1. Ca16Zr9Ta7O41N7 [P1], gap: own, wavelength: 365, pitch: 164, height: 292: r2SCAN, with independent particles film RI at 365 nm 2.61, film extinction coefficient at 365 nm 0.22
2. double perovskite barium magnesium tungstate [Fm3̄m]: AMSET (on r2SCAN's bands) electron drift mobility in the photodiode 16.1 cm² V⁻¹ s⁻¹, hole mobility in the photodiode 5.9 cm² V⁻¹ s⁻¹